DFT results

Within optB88-vdW, the point defect V_Zn (q = 0) (site 1 of 3) in MgZnO₂ in #156 (36-atom cell, chemical potentials of the pure elements) (remark: doubtful: it includes the strain energy of another functional's geometry) is found to have a formation energy of 6.26 eV. Within DFT (PBE), the (010) surface of In4Sn in C2/m (7.1 Å film) is found to have a surface energy of 0.34 J/m2. The point defect Hᵢ (q = 0) in LiBr in #139 (+2% biaxial strain in the (001) plane, 32-atom supercell) was studied in B3LYP, where its computed gap between filled and empty levels equals 3.166 eV, its net spin moment of the cell equals 1 μB and its largest spin moment on one atom equals 0.323 μB. A nanosheet of MoReS₄ in #51 (1 ML) was studied in PBE+D3(BJ), where its density of states within about 0.2 eV of the Fermi level equals 0.506 states/eV per atom.